DFT results

At the r²SCAN+rVV10 level, one CO2 molecule in TiSi2O6 with an amorphous structure (at one cell's lowest site, centred 2.98 Å from the nearest atom of the undisturbed glass, closest contact O to Ti 2.88 Å, at rest) (remark: a learned potential made the glass; for the intact gas, which may also react with the glass) shows a Bader charge of the molecule of -0.02 e, a longest bond length in the molecule of 1.173 Å, a largest displacement of an atom of the glass of 0.10 Å and a strain energy of the glass of 0.04 eV.
According to r²SCAN+rVV10, one NH3 molecule in silicon-rich a-SiN:H ([H] = 13 at.%, cell composition Si52N56H16) (at one cell's bottleneck, centred 1.74 Å from the nearest atom of the undisturbed glass, closest contact H to N 1.57 Å, at the transition state) (remark: the glass is a bond-switching model; for the intact gas, which may also react with the glass; the gas reacts beyond the saddle; a lower path may be missing) has a Bader charge of the molecule of -0.16 e, a longest bond length in the molecule of 1.071 Å, a largest displacement of an atom of the glass of 1.08 Å and a strain energy of the glass of 3.06 eV.
According to r²SCAN+rVV10, one H2 molecule in amorphous SnO2 (at one cell's lowest site, centred 2.42 Å from the nearest atom of the undisturbed glass, closest contact H to O 2.08 Å, at rest) (remark: a learned potential made the glass; for the intact gas, which may also react with the glass) has a Bader charge of the molecule of 0.00 e, a bond length in the molecule of 0.751 Å, a largest displacement of an atom of the glass of 0.10 Å and a strain energy of the glass of 0.04 eV.
According to r²SCAN+rVV10, one NH3 molecule in amorphous Si36O75H6 cell representing SiO2 with one OH per six silicon atoms (at one cell's bottleneck, centred 2.04 Å from the nearest atom of the undisturbed glass, closest contact H to O 2.18 Å, at the transition state) (remark: the glass is a bond-switching model; one of the path's saddles is unconfirmed, so the barrier may be too low; a lower path may be missing) has a Bader charge of the molecule of 0.01 e, a longest bond length in the molecule of 1.022 Å, a largest displacement of an atom of the glass of 2.38 Å, a strain energy of the glass of 0.47 eV and a strain energy that stays once the gas is removed of 0.05 eV.
According to r²SCAN+rVV10, one N2 molecule in Y2O3 with an amorphous structure (at one cell's lowest site, centred 1.73 Å from the nearest atom of the undisturbed glass, closest contact N to O 2.33 Å, at rest) (remark: a learned potential made the glass; bonds of the glass change) has a Bader charge of the molecule of -0.23 e, a bond length in the molecule of 1.121 Å, a largest displacement of an atom of the glass of 1.24 Å, a strain energy of the glass of 0.43 eV and a strain energy that stays once the gas is removed of 0.05 eV.
According to r²SCAN+rVV10, one NO molecule in SiO2 in a low-density amorphous state (at one cell's lowest site, centred 3.27 Å from the nearest atom of the undisturbed glass, closest contact N to O 3.06 Å, at rest) (remark: the glass is a bond-switching model; the search can miss sites where the gas takes an electron or reacts) has a Bader charge of the molecule of -0.01 e, a share of the free molecule's spin that stays on it of 0.99, a bond length in the molecule of 1.165 Å, a largest displacement of an atom of the glass of 0.03 Å and a strain energy of the glass of 0.00 eV.
According to r²SCAN+rVV10, one triplet O2 molecule in Ta2O5 with an amorphous structure (at one cell's bottleneck, in a ring of 6 Ta and 6 O atoms, centred 1.8 Å from the nearest atom of the undisturbed glass, closest contact O to O 2.25 Å, at the transition state) (remark: a learned potential made the glass; bonds of the glass change; the search can miss sites where the gas takes an electron or reacts; the barrier is only a lower bound for its path; one of the path's saddles is unconfirmed, so the barrier may be too low; a lower path may be missing) has a Bader charge of the molecule of -0.17 e, a share of the free molecule's spin that stays on it of 0.90, a bond length in the molecule of 1.245 Å, a largest displacement of an atom of the glass of 0.97 Å and a strain energy of the glass of 2.17 eV.
According to r²SCAN+rVV10, one N2 molecule in MgAl2O4 with an amorphous structure (at one cell's lowest site, centred 2.42 Å from the nearest atom of the undisturbed glass, closest contact N to Al 1.97 Å, at rest) (remark: a learned potential made the glass; the gas is partly an ion, which semilocal DFT favours) has a Bader charge of the molecule of -0.32 e, a bond length in the molecule of 1.112 Å, a largest displacement of an atom of the glass of 0.26 Å and a strain energy of the glass of 0.50 eV.
According to r²SCAN+rVV10, one CO molecule in As2Se3 with an amorphous structure (at one cell's bottleneck, centred 2.24 Å from the nearest atom of the undisturbed glass, closest contact C to As 2.77 Å, at the transition state) (remark: a learned potential made the glass; one of the path's saddles is unconfirmed, so the barrier may be too low; a lower path may be missing) has a Bader charge of the molecule of -0.11 e, a bond length in the molecule of 1.144 Å, a largest displacement of an atom of the glass of 0.92 Å and a strain energy of the glass of 0.68 eV.
According to r²SCAN+rVV10, one H2O molecule in amorphous GeO2 (at one cell's bottleneck, centred 2.01 Å from the nearest atom of the undisturbed glass, closest contact H to O 1.93 Å, at the transition state) (remark: a learned potential made the glass; one of the path's saddles is unconfirmed, so the barrier may be too low; a lower path may be missing) has a Bader charge of the molecule of 0.04 e, a longest bond length in the molecule of 0.972 Å, a largest displacement of an atom of the glass of 0.81 Å and a strain energy of the glass of 0.56 eV.
According to r²SCAN+rVV10, one triplet O2 molecule in amorphous TiO2 (at one cell's bottleneck, in a ring of 5 Ti and 5 O atoms, centred 1.63 Å from the nearest atom of the undisturbed glass, closest contact O to O 2.26 Å, at the transition state) (remark: a learned potential made the glass; bonds of the glass change; the search can miss sites where the gas takes an electron or reacts) has a Bader charge of the molecule of -0.18 e, a share of the free molecule's spin that stays on it of 0.89, a bond length in the molecule of 1.256 Å, a largest displacement of an atom of the glass of 0.77 Å and a strain energy of the glass of 1.31 eV.
According to r²SCAN+rVV10, one NH3 molecule in GeSe2 with an amorphous structure (at one cell's lowest site, centred 2.62 Å from the nearest atom of the undisturbed glass, closest contact N to Ge 2.25 Å, at rest) (remark: a learned potential made the glass) has a Bader charge of the molecule of 0.07 e, a longest bond length in the molecule of 1.030 Å, a largest displacement of an atom of the glass of 0.54 Å and a strain energy of the glass of 0.57 eV.